Calculated properties

Q: What does ωB97X-D3(BJ) give for the gas-phase protolysis Hf(N(CH3)2)4 + (CH3)2NNH2 → Hf(CH3N(CH3)NH)(N(CH3)2)3 + HN(CH3)2?
A: The distance between the newly bonded Hf and N atoms in the first product is 2.07 angstrom, the Hf–N Mayer bond order in the first product (new bond) is 1.16, the Hf Hirshfeld charge (first product) is 0.68 e, the new H–N bond length in the second product is 1.01 angstrom and the H–N Mayer bond order in the second product (new bond) is 0.98.